DFT results

When the reaction [VO2(OH)2]⁻ + C6H8O7 ⇌ [VO(C6H5O7)(OH)(H2O)]⁻ + H2O in aqueous solution (ligand, in any protonation state: citrate) is calculated with LC-ωPBE-D3(BJ)/SMD//B3LYP-D4 with no outer waters (remark: not checked against measurements, and ωB97M-V/SMD's mean absolute error on binding constants is 9.3 log units), the log10(Keq) at T = 25 °C is 3.7.